crystal & case & method & result \\
\hline
sphalerite-type Al0.75Sc0.25N with Zn and Zr occupying 2.08% and 2.08% of the cation sublattice, respectively & fully relaxed, single Al34Sc12ZrZnN48 SQS & r2SCAN+rVV10 & mean Bader charge of Al 2.48 e; mean Bader charge of Sc 1.87 e; mean Bader charge of Zn 1.04 e; mean Bader charge of Zr 2.27 e; mean Bader charge of N -2.29 e \\
layered hexagonal (held flat) Al0.75Sc0.25N with Si on 6.25% of the cation sites and compensating vacancies on 2.08% of the cation sites & clamped to the wurtzite phase's (0001) plane at +2% biaxial strain, one quasi-random Al32Sc12Si3N48 cell & r2SCAN+rVV10 & mean Bader charge of Al 2.52 e; mean Bader charge of Sc 1.87 e; mean Bader charge of Si 3.15 e; mean Bader charge of N -2.34 e \\
sphalerite-type AlN with Mg and Ge occupying 12.5% and 12.5% of the cation sublattice, respectively & fully relaxed, single Al36Mg6Ge6N48 SQS & r2SCAN+rVV10 & mean Bader charge of Al 2.49 e; mean Bader charge of Ge 2.04 e; mean Bader charge of Mg 1.69 e; mean Bader charge of N -2.33 e \\
polar ZrO2 (Pca2_1, No. 29) with 12.5% Al occupancy of the cation positions, the dopants grouped on adjoining sites and 3.12% of the O positions left empty to compensate & no applied stress or strain, modeled with a Zr28Al4O62 cell & r2SCAN+rVV10 & mean Bader charge of Al 2.59 e; mean Bader charge of Zr 2.68 e; mean Bader charge of O -1.38 e \\
h-BN-like Al0.67Sc0.33N with 16.7% Y substitution on the cation sublattice, layers constrained to be planar & wz (0001) in-plane lattice, ε_∥ = +1%, 1 SQS, Al24Sc16Y8N48 & r2SCAN+rVV10 & mean Bader charge of Al 2.50 e; mean Bader charge of Sc 1.87 e; mean Bader charge of Y 1.94 e; mean Bader charge of N -2.19 e \\
aluminum and phosphorus co-doped Hf0.5Zr0.5O2, antipolar orthorhombic phase (Pbca), at 6.25% and 6.25% of cation sites, respectively & fully relaxed, single Hf14Zr14Al2P2O64 SQS & r2SCAN+rVV10 & mean Bader charge of Al 2.59 e; mean Bader charge of Hf 2.73 e; mean Bader charge of Zr 2.68 e; mean Bader charge of P 3.85 e; mean Bader charge of O -1.39 e \\
layered hexagonal (held flat) AlN with Si on 8.33% of the cation sites and C on 8.33% of the anion sites & stress-free, one quasi-random Al44Si4C4N44 cell & r2SCAN+rVV10 & mean Bader charge of Al 2.52 e; mean Bader charge of Si 3.09 e; mean Bader charge of N -2.52 e; mean Bader charge of C -3.12 e \\
sphalerite-type AlN with Sr and Hf occupying 8.33% and 8.33% of the cation sublattice, respectively & fully relaxed, single Al40Sr4Hf4N48 SQS & r2SCAN+rVV10 & mean Bader charge of Al 2.48 e; mean Bader charge of Hf 2.30 e; mean Bader charge of Sr 1.41 e; mean Bader charge of N -2.38 e \\